{"compound": "Ru(C₂H₅)(a) → Ru(C₂H₄)(a) + H(a) on the Ru(101̄5) facet", "method": "harmonic transition-state theory on r2SCAN+rVV10//rev-vdW-DF2", "remark": "the same calculation in rev-vdW-DF2 missed its lab check on barriers; the barrier may be too low, as DFT didn't follow the whole path", "log10 of the forward rate constant in s⁻¹ at 200 °C": 11.1, "log10 of the forward rate constant in s⁻¹ at 300 °C": 11.5, "log10 of the forward rate constant in s⁻¹ at 400 °C": 11.9, "log10 of the reverse rate constant in s⁻¹ at 300 °C, per site at unit coverages": 6.7}
{"compound": "the reaction CH2* → CH* + H* on Ir(111) precovered with 3.9 C per nm²", "system": "1.03 nm² cell", "method": "harmonic transition-state theory on rev-vdW-DF2", "remark": "this method missed its lab check on clean surfaces' barriers; an adsorbed state may be short-lived; the search may have missed a lower arrangement of the layer", "log10 of the forward rate constant in s⁻¹ at 200 °C": 13.0, "log10 of the forward rate constant in s⁻¹ at 300 °C": 13.1, "log10 of the forward rate constant in s⁻¹ at 400 °C": 13.1}
{"compound": "surface step CHCHCHCCHC* + O* → CCHCHCCHC* + OH* on the (111) face of rhodium", "method": "harmonic transition-state theory on r2SCAN+rVV10//rev-vdW-DF2", "remark": "the same calculation in rev-vdW-DF2 missed its lab check on barriers; the slab's lower magnetic state isn't used", "base-10 logarithm of the per-site forward rate constant in s⁻¹ at 200 °C and unit coverages": -0.6, "base-10 logarithm of the per-site forward rate constant in s⁻¹ at 300 °C and unit coverages": 1.8, "base-10 logarithm of the per-site forward rate constant in s⁻¹ at 400 °C and unit coverages": 3.5, "log10 of the reverse rate constant in s⁻¹ at 300 °C, per site at unit coverages": 1.0}
{"compound": "reaction MoCp(CO)2(NO)* → Mo(CO)2(NO)* + (Cp)* on Mo(110)", "method": "harmonic transition-state theory on optB88-vdW//rev-vdW-DF2", "remark": "the same calculation in rev-vdW-DF2 missed its lab check on barriers; it probably has a faster way to split; DFT didn't follow the whole path", "log10 of the forward rate constant in s⁻¹ at 200 °C": -14.2, "log10 of the forward rate constant in s⁻¹ at 300 °C": -9.3, "log10 of the forward rate constant in s⁻¹ at 400 °C": -5.9, "log10 of the reverse rate constant in s⁻¹ at 300 °C, per site at unit coverages": -8.0, "log10 of the reactive sticking coefficient at 300 °C": 0.0}
{"compound": "CHOH* → COH* + H* on the Ni/Si-terminated NiSi(010) surface (lattice parameters b < a < c)", "method": "harmonic transition-state theory on optB88-vdW//rev-vdW-DF2", "remark": "the same calculation in rev-vdW-DF2 missed its lab check on barriers", "log10 of the forward rate constant in s⁻¹ at 200 °C": 4.0, "log10 of the forward rate constant in s⁻¹ at 300 °C": 5.7, "log10 of the forward rate constant in s⁻¹ at 400 °C": 7.0, "log10 of the reverse rate constant in s⁻¹ at 300 °C, per site at unit coverages": 6.9}
{"compound": "the reaction Al(CH3CH(CH2)CH3)3F* + RhF5* → Al(CH3CH(CH2)CH3)2F* + Rh(CH3CH(CH2)CH3)F5* on Al/Rh-terminated RhAl(110)", "method": "harmonic transition-state theory on RPBE//rev-vdW-DF2", "remark": "a lower path, on which other bonds change too, may exist; only an estimate, as no saddle converged; a reactant or product has no intact minimum", "base-10 logarithm of the per-site forward rate constant in s⁻¹ at 200 °C and unit coverages": -15.4, "base-10 logarithm of the per-site forward rate constant in s⁻¹ at 300 °C and unit coverages": -10.8, "base-10 logarithm of the per-site forward rate constant in s⁻¹ at 400 °C and unit coverages": -7.5}
{"compound": "surface reaction CH₃C(CH)N(a) → CH₂C(CH)N(a) + H(a) on the Si termination of hexagonal MoSi₂(101̄1)", "method": "harmonic transition-state theory on rev-vdW-DF2", "remark": "this method missed its lab check on barriers", "log10 of the forward rate constant in s⁻¹ at 200 °C": 3.7, "log10 of the forward rate constant in s⁻¹ at 300 °C": 5.3, "log10 of the forward rate constant in s⁻¹ at 400 °C": 6.4, "log10 of the reverse rate constant in s⁻¹ at 300 °C, per site at unit coverages": 6.5}
{"compound": "SiH₂N(C(CH₃)(NCH(CH₃)₂))(CH(CH₃)₂)* dissociation on Si-terminated CoSi₂(111) (forming SiHN(C(CH₃)(NCH(CH₃)₂))(CH(CH₃)₂)* + H*)", "method": "harmonic transition-state theory on RPBE//rev-vdW-DF2", "log10 of the forward rate constant in s⁻¹ at 200 °C": 8.5, "log10 of the forward rate constant in s⁻¹ at 300 °C": 9.3, "log10 of the forward rate constant in s⁻¹ at 400 °C": 9.9, "log10 of the reverse rate constant in s⁻¹ at 300 °C, per site at unit coverages": 7.3}
{"compound": "the reaction CHC* → CH* + C* on Si-terminated IrSi(011) (axes b < a < c)", "method": "harmonic transition-state theory on r2SCAN+rVV10//rev-vdW-DF2", "remark": "the same calculation in rev-vdW-DF2 missed its lab check on barriers; the barrier may be too low, as DFT didn't follow the whole path", "log10 of the forward rate constant in s⁻¹ at 200 °C": -16.0, "log10 of the forward rate constant in s⁻¹ at 300 °C": -10.8, "log10 of the forward rate constant in s⁻¹ at 400 °C": -7.2, "log10 of the reverse rate constant in s⁻¹ at 300 °C, per site at unit coverages": 2.7}